Computed values

Compound & Symmetry & Method & Specific heat at constant volume at 298 K [J/g·K] \\
\hline
LaAgOTe & P4/nmm & DFT (r2SCAN) & 0.238 \\
hexagonal cerous phosphate & - & r2SCAN+U & 0.433 \\
CsCd4P3 & No. 123 & r2SCAN+rVV10 & 0.282 \\
AgZnInTe3 & Cm & r2SCAN+rVV10 & 0.217 \\
SrBON & No. 14 & DFT (r2SCAN) & 0.492 \\
SnGeS2 & No. 26 & r2SCAN+rVV10 & 0.366 \\
ZnCrP2O7 & No. 2 & r2SCAN+U & 0.621 \\
alpha-manganous sulfide & - & DFT (r2SCAN) & 0.537 \\
Ba4Ru3O10 & Cmce & DFT (r2SCAN) & 0.345 \\
bismuth oxyselenide & No. 139 & DFT (r2SCAN) & 0.212 \\
Bi2AsS2 & No. 12 & r2SCAN+rVV10 & 0.212 \\
TlSc3(BO3)4 & No. 155 & DFT (r2SCAN) & 0.554 \\
BaPdTeO6 & P312 & DFT (r2SCAN) & 0.357 \\
AgMgRuF6 & No. 163 & DFT (r2SCAN) & 0.548 \\
barium zirconium borate & No. 167 & DFT (r2SCAN) & 0.472 \\
BaMg3TiN4 & No. 8 & DFT (r2SCAN) & 0.542 \\
ZnGeTeO6 & No. 149 & DFT (r2SCAN) & 0.442 \\
rubidium lanthanum tungstate & No. 12 & DFT (r2SCAN) & 0.318 \\
Rb2MnP2S6 & No. 14 & r2SCAN+rVV10 & 0.500 \\
Ba3B6O11(OH)2 & No. 7 & DFT (r2SCAN) & 0.481 \\
BaErAgSe3 & No. 63 & r2SCAN+rVV10 & 0.224 \\
Ag2SnTeS2 & Cmc21 & r2SCAN+rVV10 & 0.269 \\
SrBiCuSe3 & No. 11 & r2SCAN+rVV10 & 0.244 \\
cadmium selenate & No. 31 & DFT (r2SCAN) & 0.438 \\
rubidium hexafluorobismuthate & No. 148 & DFT (r2SCAN) & 0.422 \\
LiSr2CoN2 & No. 136 & DFT (r2SCAN) & 0.469 \\
BaCu(TeO3)2 & C2/c & DFT (r2SCAN) & 0.361 \\
Na6MnS4 & No. 186 & DFT (r2SCAN) & 0.801 \\
Ti3O3N2 & No. 36 & DFT (r2SCAN) & 0.656 \\
Cs4FeO3 & No. 2 & r2SCAN+U+rVV10 & 0.289 \\
Y3IrO6 & No. 148 & DFT (r2SCAN) & 0.356 \\
BaGeOF4 & No. 57 & DFT (r2SCAN) & 0.469 \\